Relaxed structures from a DFT study of interstitial Ni in GaAs (F-43m)

They can include metastable forms, forms that only their symmetry keeps from distorting, and reference structures, such as a clean host or a free molecule. Many lattices were held, and may come from another functional. Learned potentials proposed many of the starting structures, and made any amorphous part.

A supercell with the defect (108 As, 108 Ga and 1 Ni atoms), relaxed in r2SCAN:
217
Lattice="0 0 -17.0037 17.0042 0 0 0 -17.0043 0" pbc="T T T"
Ga 5.686 -11.333 -16.995
Ga 2.837 -8.485 -16.995
Ni 0.638 -13.537 -16.368
As 1.417 -15.656 -15.585
As 7.086 -15.588 -15.587
As 12.741 -15.596 -15.591
As 4.271 -12.75 -15.584
As 9.919 -12.753 -15.587
As 15.521 -12.751 -15.59
As 1.42 -9.899 -15.584
As 7.093 -9.913 -15.582
As 12.755 -9.92 -15.585
As 4.257 -7.077 -15.582
As 9.92 -7.084 -15.586
As 15.586 -7.084 -15.587
As 1.417 -4.251 -15.587
As 7.087 -4.251 -15.586
As 12.749 -4.255 -15.587
As 4.251 -1.416 -15.585
As 9.915 -1.421 -15.587
As 15.577 -1.43 -15.591
Ga 5.685 -14.162 -14.166
Ga 11.337 -14.17 -14.172
Ga 2.821 -11.35 -14.183
Ga 8.509 -11.333 -14.166
Ga 0.009 -8.485 -14.166
Ga 5.667 -8.504 -14.165
Ga 11.337 -8.501 -14.169
Ga 2.838 -5.662 -14.166
Ga 8.501 -5.67 -14.169
Ga 14.171 -5.667 -14.17
Ga 0.001 -2.834 -14.172
Ga 5.671 -2.834 -14.17
Ga 11.333 -2.837 -14.17
Ga 8.504 0 -14.17
Ga 14.162 -0.008 -14.181
Ga 2.871 -17.002 -14.133
Ga 17.002 -14.175 -14.123
Ga 14.174 -11.301 -14.133
As 9.92 -15.586 -12.753
As 15.576 -15.597 -12.754
As 12.754 -12.752 -12.752
As 4.244 -9.926 -12.76
As 9.922 -9.916 -12.75
As 7.084 -7.086 -12.752
As 12.755 -7.084 -12.752
As 9.918 -4.252 -12.752
As 15.589 -4.25 -12.753
As 4.254 -4.247 -12.75
As 1.419 -1.416 -12.752
As 7.086 -1.416 -12.753
As 12.751 -1.419 -12.754
As 4.266 -15.568 -12.737
As 1.419 -12.75 -12.733
As 7.093 -12.748 -12.747
As 15.607 -9.904 -12.737
As 1.422 -7.077 -12.747
Ga 2.837 -14.162 -11.318
Ga 8.506 -14.169 -11.332
Ga 14.168 -14.17 -11.336
Ga 0.009 -11.333 -11.318
Ga 5.667 -11.332 -11.337
Ga 11.337 -11.336 -11.333
Ga 2.838 -8.504 -11.337
Ga 8.503 -8.501 -11.334
Ga 14.171 -8.496 -11.329
Ga 0.001 -5.665 -11.332
Ga 5.67 -5.668 -11.334
Ga 11.337 -5.668 -11.336
Ga 2.834 -2.834 -11.333
Ga 8.502 -2.834 -11.336
Ga 14.17 -2.835 -11.337
Ga 0 -0.001 -11.337
Ga 5.675 0 -11.329
Ga 11.336 -0.001 -11.337
As 1.416 -15.588 -9.918
As 7.088 -15.586 -9.916
As 12.751 -15.588 -9.92
As 9.919 -12.752 -9.917
As 15.586 -12.754 -9.917
As 4.257 -12.748 -9.911
As 1.422 -9.913 -9.911
As 7.085 -9.917 -9.919
As 12.754 -9.919 -9.918
As 4.252 -7.086 -9.92
As 9.92 -7.084 -9.918
As 15.588 -7.082 -9.915
As 1.418 -4.251 -9.917
As 7.086 -4.25 -9.918
As 12.753 -4.251 -9.919
As 4.251 -1.416 -9.918
As 9.919 -1.417 -9.919
As 15.586 -1.418 -9.92
Ga -0.001 -14.172 -8.501
Ga 5.671 -14.169 -8.498
Ga 11.334 -14.171 -8.503
Ga 2.838 -11.333 -8.495
Ga 8.501 -11.335 -8.503
Ga 14.171 -11.336 -8.5
Ga 0.001 -8.499 -8.498
Ga 5.67 -8.501 -8.501
Ga 11.336 -8.502 -8.502
Ga 2.835 -5.67 -8.503
Ga 8.503 -5.668 -8.501
Ga 14.169 -5.666 -8.5
Ga -0.001 -2.836 -8.503
Ga 5.668 -2.834 -8.502
Ga 11.336 -2.835 -8.503
Ga 2.834 0 -8.5
Ga 8.504 -0.001 -8.5
Ga 14.168 -0.002 -8.504
As 4.251 -15.586 -7.084
As 9.919 -15.588 -7.085
As 15.584 -15.59 -7.088
As 1.417 -12.753 -7.085
As 7.087 -12.752 -7.085
As 12.749 -12.753 -7.089
As 4.254 -9.916 -7.082
As 9.918 -9.918 -7.086
As 15.589 -9.919 -7.084
As 1.418 -7.084 -7.084
As 7.086 -7.084 -7.084
As 12.753 -7.085 -7.085
As 4.252 -4.252 -7.086
As 9.919 -4.251 -7.085
As 15.586 -4.25 -7.085
As 1.417 -1.421 -7.089
As 7.085 -1.417 -7.085
As 12.752 -1.418 -7.086
Ga 2.832 -14.17 -5.667
Ga 8.501 -14.171 -5.67
Ga 14.162 -14.174 -5.676
Ga 0.001 -11.339 -5.667
Ga 5.671 -11.336 -5.667
Ga 11.334 -11.337 -5.67
Ga 2.834 -8.5 -5.667
Ga 8.502 -8.502 -5.667
Ga 14.17 -8.504 -5.668
Ga -0.001 -5.67 -5.67
Ga 5.669 -5.668 -5.667
Ga 11.336 -5.669 -5.668
Ga 2.834 -2.837 -5.671
Ga 8.501 -2.835 -5.668
Ga 14.168 -2.835 -5.668
Ga 5.667 -0.001 -5.668
Ga 11.335 -0.003 -5.669
Ga 17.001 -0.009 -5.676
As 1.413 -15.596 -4.263
As 7.084 -15.587 -4.253
As 12.751 -15.59 -4.253
As 4.252 -12.752 -4.25
As 9.916 -12.753 -4.255
As 15.578 -12.757 -4.263
As 12.751 -9.92 -4.253
As 9.919 -7.085 -4.251
As 15.587 -7.086 -4.253
As 1.417 -4.255 -4.255
As 7.085 -4.251 -4.251
As 12.752 -4.252 -4.252
As 4.25 -1.419 -4.253
As 9.918 -1.418 -4.252
As 15.585 -1.419 -4.253
As 1.419 -9.92 -4.249
As 7.086 -9.919 -4.25
As 4.252 -7.084 -4.25
Ga 16.994 -14.181 -2.858
Ga 5.668 -14.17 -2.836
Ga 11.328 -14.174 -2.842
Ga 2.871 -11.301 -2.83
Ga 8.504 -11.337 -2.834
Ga 14.162 -11.348 -2.842
Ga 0.001 -8.503 -2.836
Ga 5.675 -8.496 -2.833
Ga 11.336 -8.504 -2.834
Ga 2.834 -5.667 -2.834
Ga 8.504 -5.666 -2.835
Ga 14.169 -5.671 -2.836
Ga 5.667 -2.835 -2.834
Ga 11.336 -2.835 -2.836
Ga 17.001 -2.843 -2.842
Ga 2.822 -0.008 -2.842
Ga 8.499 -0.002 -2.836
Ga 14.171 0 -2.833
As 1.414 -12.75 -1.484
As 4.25 -15.597 -1.428
As 9.916 -15.59 -1.42
As 15.588 -15.587 -1.416
As 7.087 -12.754 -1.418
As 12.741 -12.757 -1.426
As 4.267 -9.904 -1.398
As 9.92 -9.919 -1.416
As 15.576 -9.919 -1.428
As 1.416 -7.084 -1.418
As 7.089 -7.081 -1.416
As 12.752 -7.086 -1.417
As 4.251 -4.25 -1.416
As 9.919 -4.25 -1.418
As 15.584 -4.254 -1.42
As 1.413 -1.43 -1.426
As 7.084 -1.418 -1.418
As 12.751 -1.419 -1.42
Ga 2.881 -14.175 -0.003
Ga 8.503 -14.172 -0.001
Ga 14.146 -14.181 -0.01
Ga 11.337 -11.339 0.001
Ga 17 -11.289 -0.004
Ga 8.506 -8.499 0.001
Ga 14.168 -8.503 0.001
Ga -0.001 -5.668 -0.001
Ga 5.672 -5.664 0.001
Ga 11.334 -5.67 -0.001
Ga 2.832 -2.834 0.001
Ga 8.5 -2.836 -0.001
Ga 14.162 -2.843 -0.003
Ga 5.667 -0.001 0.001
Ga 11.328 -0.009 -0.003
Ga 16.994 -0.026 -0.009
